First-principles data

amorphous In-Ga-Zn oxide (In:Ga:Zn = 1:4:1), Ga atom (neighbours O at 1.82, 1.83 and 1.91 Å; nearest metal Ga at 3.07 Å; 1.82 Å from the defect) with the most spin in its sphere at an O vacancy (charge +1; the missing O was bonded to 1 Ga and 2 Zn; nearest metals Ga at 1.8 Å, Zn at 2.0 Å, Zn at 2.3 Å, Ga at 3.2 Å and Ga at 3.5 Å)
functional: r²SCAN
remark: not checked against measurements; a learned potential made the glass; this method's Ga and In couplings were 30 to 70% too small in two measured radicals; the isotropic part lacks core polarization; this form is never the stable one in HSE06
⁶⁹Ga isotropic hyperfine coupling constant: 1941 MHz
smallest-magnitude principal value of the ⁶⁹Ga hyperfine tensor: 1876 MHz
intermediate-magnitude principal value of the ⁶⁹Ga hyperfine tensor: 1878 MHz
largest-magnitude ⁶⁹Ga A-tensor principal component: 2068 MHz

amorphous Ga-Zn oxide (Ga:Zn = 5:1), Ga atom (neighbours O at 1.88, 1.89, 1.90 and 2.10 Å; nearest metal Ga at 2.74 Å; 1.93 Å from the defect) with the most spin in its sphere at an O vacancy (charge +1; the missing O was bonded to 3 Ga and 1 Zn; nearest metals Ga at 1.6 Å, Ga at 1.9 Å, Zn at 2.6 Å, Ga at 2.8 Å and Ga at 3.6 Å)
functional: HSE06 on r2SCAN geometries
remark: not checked against measurements; a learned potential made the glass; this method's Ga and In couplings were 30 to 70% too small in two measured radicals; the isotropic part lacks core polarization; this form is never the stable one in HSE06
⁶⁹Ga isotropic hyperfine coupling constant: 1034 MHz
smallest-magnitude principal value of the ⁶⁹Ga hyperfine tensor: 978 MHz
intermediate-magnitude principal value of the ⁶⁹Ga hyperfine tensor: 979 MHz
largest-magnitude ⁶⁹Ga A-tensor principal component: 1145 MHz

amorphous Ga2O3, Ga atom (neighbours O at 1.82, 1.84, 1.88 and 1.88 Å; nearest metal Ga at 3.11 Å; 4.18 Å from the defect) at an O vacancy (charge +1; the missing O was bonded to 3 Ga; nearest metals Ga at 1.7 Å, Ga at 2.5 Å, Ga at 2.6 Å, Ga at 3.6 Å and Ga at 3.6 Å)
functional: HSE06 on r2SCAN geometries
remark: not checked against measurements; a learned potential made the glass; this method's Ga and In couplings were 30 to 70% too small in two measured radicals; the isotropic part lacks core polarization; this form is never the stable one in HSE06
⁶⁹Ga isotropic hyperfine coupling constant: 73.4 MHz
smallest-magnitude principal value of the ⁶⁹Ga hyperfine tensor: 70.6 MHz
intermediate-magnitude principal value of the ⁶⁹Ga hyperfine tensor: 71.0 MHz
largest-magnitude ⁶⁹Ga A-tensor principal component: 78.6 MHz

low-density amorphous InGaZnO4 (5.24 g/cm³), Ga atom (neighbours O at 1.82, 1.85 and 1.87 Å; nearest metal Zn at 2.81 Å; 1.49 Å from the defect) with the most spin in its sphere at an O vacancy (charge +1; the missing O was bonded to 1 In, 1 Ga and 1 Zn; nearest metals Ga at 1.5 Å, Zn at 2.0 Å, In at 2.4 Å, Zn at 3.0 Å and In at 3.6 Å)
functional: LAK on r2SCAN geometries
remark: not checked against measurements; a learned potential made the glass; the isotropic part lacks core polarization; this form is never the stable one in HSE06
⁶⁹Ga isotropic hyperfine coupling constant: 1552 MHz
smallest-magnitude principal value of the ⁶⁹Ga hyperfine tensor: 1483 MHz
intermediate-magnitude principal value of the ⁶⁹Ga hyperfine tensor: 1484 MHz
largest-magnitude ⁶⁹Ga A-tensor principal component: 1688 MHz

amorphous mixed oxide of indium, gallium and zinc in the atomic proportions 1:2:1, Ga atom (neighbours O at 1.84, 1.91 and 1.96 Å; nearest metal Zn at 2.84 Å; 1.71 Å from the defect) with the most spin in its sphere at an O vacancy (charge +1; the missing O was bonded to 1 In and 2 Ga; nearest metals Ga at 1.7 Å, In at 2.7 Å, Ga at 2.9 Å, Ga at 3.0 Å and Zn at 3.1 Å)
functional: LAK on r2SCAN geometries
remark: not checked against measurements; a learned potential made the glass; the isotropic part lacks core polarization; this form is never the stable one in HSE06
⁶⁹Ga isotropic hyperfine coupling constant: 3712 MHz
smallest-magnitude principal value of the ⁶⁹Ga hyperfine tensor: 3628 MHz
intermediate-magnitude principal value of the ⁶⁹Ga hyperfine tensor: 3629 MHz
largest-magnitude ⁶⁹Ga A-tensor principal component: 3879 MHz

amorphous mixed oxide of indium, gallium and zinc in the atomic proportions 1:3:2, Ga atom (neighbours O at 1.83, 1.85, 1.86 and 1.92 Å; nearest metal Zn at 3.08 Å; 4.72 Å from the defect) at an O vacancy (charge +1; the missing O was bonded to 2 In and 1 Ga; nearest metals In at 1.6 Å, In at 2.3 Å, Ga at 2.8 Å, Zn at 3.3 Å and Ga at 3.4 Å)
functional: LAK on r2SCAN geometries
remark: not checked against measurements; a learned potential made the glass; the isotropic part lacks core polarization; this form is never the stable one in HSE06
⁶⁹Ga isotropic hyperfine coupling constant: 40.8 MHz
smallest-magnitude principal value of the ⁶⁹Ga hyperfine tensor: 38.7 MHz
intermediate-magnitude principal value of the ⁶⁹Ga hyperfine tensor: 38.8 MHz
largest-magnitude ⁶⁹Ga A-tensor principal component: 44.7 MHz

amorphous Ga-Zn mixed oxide with a molar Ga-to-Zn ratio of 2:1, Ga atom (neighbours O at 1.86, 1.89 and 1.91 Å; nearest metal Zn at 2.80 Å; 2.72 Å from the defect) with the most spin in its sphere at an O vacancy holding one H (charge 0; as H on metal; the missing O was bonded to 2 Ga and 1 Zn; nearest metals Zn at 1.9 Å, Ga at 2.0 Å, Ga at 2.5 Å, Ga at 2.7 Å and Ga at 3.2 Å)
functional: LAK on r2SCAN geometries
remark: not checked against measurements; a learned potential made the glass; the isotropic part lacks core polarization; this form is never the stable one in HSE06
⁶⁹Ga isotropic hyperfine coupling constant: 3411 MHz
smallest-magnitude principal value of the ⁶⁹Ga hyperfine tensor: 3333 MHz
intermediate-magnitude principal value of the ⁶⁹Ga hyperfine tensor: 3335 MHz
largest-magnitude ⁶⁹Ga A-tensor principal component: 3564 MHz

amorphous mixed oxide of indium, gallium and zinc in the atomic proportions 1:1:2, Ga atom (neighbours O at 1.83, 1.83, 1.85 and 1.89 Å; nearest metal Ga at 2.87 Å; 2.71 Å from the defect) at interstitial H (charge 0; as H on metal; nearest metals Zn at 1.8 Å, Ga at 2.7 Å, Zn at 2.9 Å, In at 2.9 Å and In at 3.2 Å)
functional: HSE06 on r2SCAN geometries
remark: a learned potential made the glass; the structure isn't a minimum in HSE06; this method's Ga and In couplings were 30 to 70% too small in two measured radicals; the isotropic part lacks core polarization; this form is never the stable one in HSE06
⁶⁹Ga isotropic hyperfine coupling constant: -21.2 MHz
smallest-magnitude principal value of the ⁶⁹Ga hyperfine tensor: -20.7 MHz
intermediate-magnitude principal value of the ⁶⁹Ga hyperfine tensor: -21.3 MHz
largest-magnitude ⁶⁹Ga A-tensor principal component: -21.6 MHz

amorphous In-Ga oxide (In:Ga = 1:5), Ga atom (neighbours O at 1.81, 1.86, 1.88 and 1.89 Å; nearest metal Ga at 3.04 Å; 4.7 Å from the defect) at an O vacancy (charge +1; the missing O was bonded to 3 Ga; nearest metals Ga at 1.5 Å, Ga at 2.4 Å, Ga at 2.7 Å, Ga at 2.8 Å and Ga at 3.1 Å)
functional: LAK on r2SCAN geometries
remark: not checked against measurements; a learned potential made the glass; it may ionize in a larger cell; the isotropic part lacks core polarization; this form is never the stable one in HSE06
⁶⁹Ga isotropic hyperfine coupling constant: 191 MHz
smallest-magnitude principal value of the ⁶⁹Ga hyperfine tensor: 187 MHz
intermediate-magnitude principal value of the ⁶⁹Ga hyperfine tensor: 188 MHz
largest-magnitude ⁶⁹Ga A-tensor principal component: 199 MHz

amorphous Ga-Zn mixed oxide with a molar Ga-to-Zn ratio of 1:1, Ga atom (neighbours O at 1.86, 1.86 and 1.94 Å; nearest metal Ga at 3.07 Å; 1.73 Å from the defect) with the most spin in its sphere at an O vacancy (charge +1; the missing O was bonded to 2 Ga and 1 Zn; nearest metals Ga at 1.7 Å, Ga at 2.9 Å, Zn at 3.0 Å, Ga at 3.0 Å and Ga at 3.7 Å)
functional: r²SCAN
remark: not checked against measurements; a learned potential made the glass; this method's Ga and In couplings were 30 to 70% too small in two measured radicals; the isotropic part lacks core polarization; this form is never the stable one in HSE06
⁶⁹Ga isotropic hyperfine coupling constant: 3494 MHz
smallest-magnitude principal value of the ⁶⁹Ga hyperfine tensor: 3412 MHz
intermediate-magnitude principal value of the ⁶⁹Ga hyperfine tensor: 3413 MHz
largest-magnitude ⁶⁹Ga A-tensor principal component: 3657 MHz

amorphous In-Ga mixed oxide with a molar In-to-Ga ratio of 1:2, Ga atom (neighbours O at 1.82, 1.83 and 1.88 Å; nearest metal Ga at 3.03 Å; 1.87 Å from the defect) with the most spin in its sphere at an O vacancy (charge +1; the missing O was bonded to 2 In and 1 Ga; nearest metals Ga at 1.9 Å, In at 2.1 Å, In at 2.4 Å, Ga at 3.0 Å and Ga at 3.4 Å)
functional: HSE06 on r2SCAN geometries
remark: not checked against measurements; a learned potential made the glass; this method's Ga and In couplings were 30 to 70% too small in two measured radicals; the isotropic part lacks core polarization; this form is never the stable one in HSE06
⁶⁹Ga isotropic hyperfine coupling constant: 941 MHz
smallest-magnitude principal value of the ⁶⁹Ga hyperfine tensor: 890 MHz
intermediate-magnitude principal value of the ⁶⁹Ga hyperfine tensor: 895 MHz
largest-magnitude ⁶⁹Ga A-tensor principal component: 1040 MHz

amorphous mixed oxide of indium, gallium and zinc in the atomic proportions 2:3:1, Ga atom (neighbours O at 1.87, 1.88, 1.96 and 2.12 Å; nearest metal Ga at 2.86 Å; 1.92 Å from the defect) with the most spin in its sphere at an O vacancy (charge +1; the missing O was bonded to 1 In and 2 Ga; nearest metals Ga at 1.9 Å, In at 2.6 Å, Ga at 2.8 Å, In at 3.2 Å and Ga at 3.5 Å)
functional: HSE06 on r2SCAN geometries
remark: not checked against measurements; a learned potential made the glass; it may ionize in a larger cell; this method's Ga and In couplings were 30 to 70% too small in two measured radicals; the isotropic part lacks core polarization; this form is never the stable one in HSE06
⁶⁹Ga isotropic hyperfine coupling constant: 2017 MHz
smallest-magnitude principal value of the ⁶⁹Ga hyperfine tensor: 1969 MHz
intermediate-magnitude principal value of the ⁶⁹Ga hyperfine tensor: 1970 MHz
largest-magnitude ⁶⁹Ga A-tensor principal component: 2110 MHz

amorphous mixed oxide of indium, gallium and zinc in the atomic proportions 2:1:2, Ga atom (neighbours O at 1.91, 1.93, 2.03 and 2.04 Å; H at 1.75 Å; nearest metal In at 2.95 Å; 1.58 Å from the defect) at an O vacancy holding one H (charge 0; as H on metal; the missing O was bonded to 2 In and 1 Ga; nearest metals Ga at 1.6 Å, In at 1.8 Å, In at 3.2 Å, Ga at 3.2 Å and Zn at 3.5 Å)
functional: HSE06 on r2SCAN geometries
remark: not checked against measurements; a learned potential made the glass; this method's Ga and In couplings were 30 to 70% too small in two measured radicals; the isotropic part lacks core polarization; this form is never the stable one in HSE06
⁶⁹Ga isotropic hyperfine coupling constant: -50.0 MHz
smallest-magnitude principal value of the ⁶⁹Ga hyperfine tensor: -24.0 MHz
intermediate-magnitude principal value of the ⁶⁹Ga hyperfine tensor: -63.0 MHz
largest-magnitude ⁶⁹Ga A-tensor principal component: -64.0 MHz

amorphous In-Ga mixed oxide with a molar In-to-Ga ratio of 1:1, Ga atom (neighbours O at 1.83, 1.83, 1.84, 1.96 and 2.25 Å; nearest metal In at 2.95 Å; 3.95 Å from the defect) at interstitial H (charge 0; as H on metal; nearest metals In at 1.9 Å, Ga at 2.3 Å, In at 2.5 Å, Ga at 2.9 Å and In at 3.1 Å)
functional: LAK on r2SCAN geometries
remark: a learned potential made the glass; the structure isn't a minimum in HSE06; the isotropic part lacks core polarization; this form is never the stable one in HSE06
⁶⁹Ga isotropic hyperfine coupling constant: -32.6 MHz
smallest-magnitude principal value of the ⁶⁹Ga hyperfine tensor: -27.2 MHz
intermediate-magnitude principal value of the ⁶⁹Ga hyperfine tensor: -34.8 MHz
largest-magnitude ⁶⁹Ga A-tensor principal component: -35.9 MHz

amorphous mixed oxide of indium, gallium and zinc in the atomic proportions 1:3:6, Ga atom (neighbours O at 1.79, 1.86, 1.88 and 1.88 Å; nearest metal Zn at 2.83 Å; 2.54 Å from the defect) at interstitial H (charge 0; as H on metal; nearest metals Ga at 1.8 Å, Ga at 2.5 Å, Zn at 2.7 Å, Zn at 3.1 Å and Zn at 3.3 Å)
functional: r²SCAN
remark: a learned potential made the glass; this method's Ga and In couplings were 30 to 70% too small in two measured radicals; the isotropic part lacks core polarization; this form is never the stable one in HSE06
⁶⁹Ga isotropic hyperfine coupling constant: -39.1 MHz
smallest-magnitude principal value of the ⁶⁹Ga hyperfine tensor: -37.9 MHz
intermediate-magnitude principal value of the ⁶⁹Ga hyperfine tensor: -39.2 MHz
largest-magnitude ⁶⁹Ga A-tensor principal component: -40.2 MHz